DFT results

At the r2SCAN ΔSCF level, an O atom (neighbours Ga at 1.87 Å (which has 4 O), In at 2.13 Å (6 O), In at 2.16 Å (5 O)) in amorphous In-Ga-Zn oxide (In:Ga:Zn = 4:2:3) (defect-free, quenched sample 6) (remark: not checked against measurements; a learned potential made the glass) shows an O 1s core-level binding energy shift relative to the O average in the defect-free film of -0.01 eV.

At the RPBE//rev-vdW-DF2 level, the reaction CO* → C* + O* on Si-terminated C54-TiSi2(111) precovered with 13.2 Si per nm² (supercell area of 1.36 nm²) (remark: the surface itself rearranges; the search may have missed a lower arrangement of the layer; the clean surface's value is doubtful) shows a coverage-induced shift of the transition-state energy from its clean-surface value, both relative to the gas phase of -0.14 eV.